| Formula | Symmetry | System | Functional | Remark | Result |
|---|---|---|---|---|---|
| Cs$_{3}$OCl(010) surface | #62 | 9.0 Å slab | LDA | - | electron affinity (EA) 0.60 eV |
| W$_{2}$MoS$_{5}$Se | #8 | - | PET-OMat-S+D3(BJ) (machine-learned potential) | - | ΔH$_{f}$ -0.91 eV atom⁻¹ |
| W$_{2}$B | #140 | neutral O$_{i}$ defect, biaxially strained by -2% in the (001) plane, cell of 24 atoms | PW91 | - | density of states within about 0.4 eV of the Fermi energy 0.504 states/eV per atom |
| Fe | - | (001)-oriented film, around 14 Å in thickness | PBE | doubtful | density of states within about 0.2 eV of the Fermi energy 1.123 states/eV per atom; degree of spin polarisation around E$_{F}$ -13.37 %; largest local spin magnetic moment μ$_{spin}$ 2.547 Bohr magnetons |